DFT results

RPBE//rev-vdW-DF2 predicts that the reaction Ru(cyclo[CH2CHCHCHCHCH])(cymene)* → Ru(cymene)* + cyclo[CH2CHCHCHCHCH]* on Ru(10-11) (cymene: p-cymene) (remark: this method puts whole depositions too far uphill) has a reaction energy (each species adsorbed separately) of -1.51 eV.
r2SCAN+rVV10 gives the reaction La-O-H* + HfCl4 → La-O-HfCl3* + HCl (next cycle's ligand exchange; following O-H* + LaCp3 → O-La(C5H5)2* + CpH and then O-La(C5H5)2* + H2O → O-La(C5H5)(OH)* + CpH and then O-La(C5H5)(OH)* + H2O → O-La(OH)2* + CpH; the grafted La is bonded to two O and two OH of the surface) on α-cristobalite SiO₂(101) with 4.9 Q3 silanols (single Si-OH) per nm² (1.63 nm² surface cell) (remark: not checked against measurements; other bonds change too; the reference surface relaxed to a lower form) a reaction energy (from the separated reactants to the separated products) of -0.26 eV, a reaction energy (from the separated reactants to the adsorbed products, before desorption) of -0.68 eV and a desorption energy of the gaseous product of 0.42 eV.